DFT results

monoclinic Zr2Ta2WC5 (#12), neutral zirconium-site vacancy (V_Zr), 30-atom cell, chemical potentials of the pure elements by r2SCAN+rVV10+SOC (remark: doubtful: it includes the strain energy of another functional's geometry) → formation energy E_f 5.73 eV
monoclinic Ta3Mo8 (#12), tungsten atom occupying a tantalum lattice site (W_Ta) (site 2 of 2), 1 in every 9 substituted by rev-vdW-DF2 (remark: doubtful: it includes the strain energy of another functional's geometry) → substitutional energy 0.46 eV
orthorhombic TiIr(010) slab (#63), thickness t = 8.2 Å by r2SCAN → mean NN distance 2.638 angstrom, film thickness t from the outermost nuclear positions 6.539 angstrom, minimum interatomic distance 2.546 angstrom
Mg2Ga2S2Se3, 2D slab by HISS → ionisation energy 5.67 eV
AlB2-type zirconium diboride(10-11) slab (#191), thickness t = 6.5 Å by r2SCAN → mean NN distance 2.001 angstrom, film thickness t from the outermost nuclear positions 4.756 angstrom, minimum interatomic distance 1.760 angstrom
cubic MgAuIn(110) slab (#216), thickness t = 4.5 Å by HSE06 → calculated energy band gap 0.00 eV
rhombohedral LiScPb2O6 (#146), neutral lithium-site vacancy (V_Li), 40-atom supercell by r2SCAN+rVV10 → calculated max. energy gap near E_F 1.279 eV, calculated E_LUMO − E_HOMO 0.000 eV
trigonal Ni6AuAg3In2 (#156), neutral silver-site vacancy (V_Ag) (site 2 of 3), 36-atom supercell by HSE06 → electronic DOS in a window of about ±0.4 eV centered on the Fermi energy 0.506 states/eV per atom
monoclinic Y6Zn3Si2Ge (#12) by HSE06 → electronic DOS in a window of about ±0.4 eV centered on the Fermi energy 0.386 states/eV per atom, energy relative to the composition-weighted average of Y2ZnSi and Y2ZnGe in their P4/mmm forms 0.100 meV per atom
monoclinic Ba2CuAg3O4 (#12) by r2SCAN → m_e* 1.09 mₑ
Pb6Se5Te (C2/m) by r2SCAN → cell length a 7.641 angstrom, lattice constant b 13.25 angstrom, c-axis length 7.643 angstrom
cubic YPdAuIn (#216), neutral antisite yttrium on the indium sublattice (Y_In), 32-atom cell, chemical potentials of the pure elements by HSE06 (remark: doubtful: it includes the strain energy of another functional's geometry) → formation energy E_f -0.15 eV
tetragonal RuNi4 (#87) by PBEsol → formation energy 0.06 eV atom⁻¹
CaI2, Se substituting for I in a sheet, 1 in 24 by HISS (remark: doubtful) → ionisation energy 7.71 eV
HfZrMoZn (P4mm) by HISS → electronic DOS in a window of about ±0.4 eV centered on the Fermi energy 0.692 states/eV per atom
La2FePdO6 (R-3), Pt substituting for Pd, 1 in 4 by HISS (remark: not the ground state) → electronic DOS in a window of about ±0.4 eV centered on the Fermi energy 0.066 states/eV per atom, DOS spin polarization near E_F -100 %, total magnetic moment per cell 16 μ_B, maximum local spin moment 4.100 μ_B